First-principles data

* monoclinic ScLiNaSbS4 [P2/m, no. 10]: revPBE0 calculated direct band gap 3.050 eV
* 9R lithium [R-3m, no. 166]: MEAM (force field) bulk elastic modulus 14 GPa; vs experimental value: Li (Im-3m): bulk modulus = 11.5 GPa (compressibility)
* hexagonal Rh3CaGe2 [P6/mmm, no. 191], -3% [0001] uniaxial strain: HSE06 (remark: doubtful: differences from other cells or methods may come from unequal k-meshes, smearings or other settings) density of states within about 0.2 eV of the Fermi energy 0.252 states/eV per atom
* monoclinic Co2CrV5Mo4 [C2/m, no. 12]: r2SCAN calculated electronic band gap 0.00 eV